{"compound": "extra iron atom in an interstitial position near the (001) Si/SiO2 boundary (atomistic model 2)", "system": "1.5 Å from interface 1 into the Si, q = +2: bonded to 4 O, q = -2: bonded to 6 Si", "method": "HISS", "remark": "one site in one model; shallow levels aren't counted; includes a wider rearrangement of the stack; the defect moves or rebonds away from this site; a charge may be bound only by the small cell; its depth differs with its charge", "equilibrium trap charge state with E_F at E_v of Si [e]": 2, "q(E_F = E_C), Si [e]": 1}